Computed values

With HSE06, we obtain for Fr2AgGaF6 [Fm-3m] a lowest q = 0 optical phonon frequency ν_opt (minus sign if imaginary) of 57.07 cm-1. Calculations on RhBiS [P213] with GGA-PBEsol yield a G_Hill of 65.16 GPa, an aggregate Young's modulus Y (VRH) of 167.4 GPa, a c11 of 240.9 GPa, a c12 of 73.72 GPa and a c44 of 55.12 GPa. Calculations on the Mg-Ru-Pd-In compound MgRuPdIn [F-43m] with AM05 (remark: without LO-TO splitting) yield a highest Γ-point phonon frequency of 283 cm-1. Calculations on TiTa2 [I4/mmm] with r²SCAN yield a DOS within ~0.2 eV of EF of 1.770 states/eV per atom, an avg. Fermi velocity vF of 3.356 10⁵ m/s, an unscreened plasma energy averaged over polarisation directions of 6.290 eV, a Drude ħω_p (ab-plane component) of 6.705 eV, a Drude ħω_p (c-axis component) of 5.364 eV and a mean ρ0 × λ over crystal directions of 4.914 10⁻¹⁶ Ω m². Experimentally, AgInTe2 (I-42d) has a smallest direct gap of 1.12 eV (300 K, absorption). Calculations on silver indium telluride (AgInTe2) [I-42m] with HSE06 yield a calculated minimum direct band gap of 1.754 eV. Calculations on Zn2HgSeTe2 [Cm] with GGA-PBEsol (remark: without LO-TO splitting) yield a highest Γ-point phonon frequency of 208 cm-1. Calculations on the palladium copper gallium arsenide Pd4CuGaAs [P4/mmm] with GGA-PBEsol yield a V/N of 14.7 Å3/atom. With HISS, we obtain for the potassium gold selenide KAuSe2 [P4/mbm] (-3% biaxial strain in the (100) plane, other dimensions held) a lowest q = 0 optical phonon frequency ν_opt (minus sign if imaginary) of 21.45 cm-1. With GGA-PBEsol, we obtain for Ba2PbF6 [Immm] a calculated minimum direct band gap of 5.241 eV. With MACE-MPA-0 (machine-learned potential), we obtain for the sodium lithium cadmium oxide NaLiCdO2 [C2/m] (+0.75% biaxial strain in the (001) plane) a lowest q = 0 optical phonon frequency ν_opt (minus sign if imaginary) of 55.60 cm-1. Calculations on CrB-type niobium monoboride with r2SCAN+SOC yield a DOS within ~0.2 eV of EF of 0.231 states/eV per atom and an avg. Fermi velocity vF of 6.038 10⁵ m/s. Calculations on NbNi5 [F-43m] (at 6 GPa) with r²SCAN yield a lattice parameter a of 6.476 Å, a crystal density of 9.447 g/cm^3, a mean NN distance of 2.414 Å, a shortest Nb nearest-neighbour distance of 2.686 Å, a largest Nb–ligand distance in the first coordination shell of 2.804 Å and a change in cell volume of -2.393 %. Calculations on AlIn3P3Sb [Pm] with GGA-PBEsol yield a V/N of 26.0 Å3/atom. With GGA-PBEsol, we obtain for the Mg-Au compound Mg5Au3 [Cmmm] a Debye temperature derived from elastic moduli of 257.0 K. With rVV10, we obtain for Ge2S3Te [Pm] a DOS within ~0.2 eV of EF of 0.306 states/eV per atom. Measurements on unstrained GeO2 (amorphous) find an optical gap of 5.63 eV. Calculations on α-cristobalite germanium dioxide [P4_12_12] (+1.5% uniaxial strain along [100]) with r2SCAN-L yield a calculated band gap of 3.55 eV. Calculations on Al3BN3Sb [P3m1] with GGA-PBEsol (remark: without LO-TO splitting) yield a highest Γ-point phonon frequency of 840 cm-1. With TASK, we obtain for the magnesium nickel oxide MgNiO2 [Pmmm] a magnetic moment per atom of 0.00 μB per atom. With HSE06, we obtain for Mg2CdHgZn2Te6 [P2] (-1.2% biaxial strain in the (001) plane) (remark: without LO-TO splitting) a highest Γ-point phonon frequency of 272 cm-1. Calculations on the cesium rubidium indium chloride CsRb2InCl4 [P2/m] with LDA yield a V/N of 32.6 Å3/atom. With AM05, we obtain for Sc2GeSe [P6_3/mmc] (remark: doubtful: it includes the strain energy of another functional's geometry) a heat of formation of -1.24 eV per atom. Calculations on the barium strontium magnesium sulfide Ba2SrMgS4 [P2/m] with GGA-PBEsol yield a heat of formation of -1.90 eV per atom. With HSE06, we obtain for the cesium sodium palladium hydride CsNaPdH2 [I4mm] (+1.5% biaxial strain in the (001) plane, other dimensions held) a calculated minimum direct band gap of 1.635 eV. Calculations on NaCoO2 [P4/nmm] with rev-vdW-DF2+U (remark: not the ground state) yield a V/N of 12.7 Å3/atom. Calculations on the magnesium zinc arsenide Mg2ZnAs2 [P3m1] (-2.25% biaxial strain in the (0001) plane, other dimensions held) with HSE06 yield a calculated minimum direct band gap of 1.814 eV. Calculations on strontium peroxide (SrO2) [Immm] (+1% uniaxial strain along [100]) with HSE06 yield a largest O–ligand distance in the first coordination shell of 1.481 Å and an average lateral strain of -0.359 %. With GGA-PBEsol, we obtain for the Nb-Co-Cu compound NbCoCu4 [F-43m] a heat of formation of 0.08 eV per atom. Calculations on Lu6TeS12 [R-3] (on the lattice of Sc6TeS12) with GGA-PBEsol yield a lowest q = 0 optical phonon frequency ν_opt (minus sign if imaginary) of 62.92 cm-1. With GGA-PBEsol, we obtain for K4IBrCl2F4 [Amm2] an ε(0) of 8.1. Calculations on the Pt-Au-Li compound Pt2AuLi3 [P4/mmm] (at 3 GPa) with CHGNet 0.3.0 (machine-learned potential) yield a lowest q = 0 optical phonon frequency ν_opt (minus sign if imaginary) of 36.87 cm-1. Calculations on CdTlGaSe2Te2 [C2] with OFR2 yield a calculated minimum direct band gap of 0.629 eV. With PET-OMat-S (machine-learned potential), we obtain for Mg3TaN3 [Cmcm] a heat of formation of -0.81 eV per atom.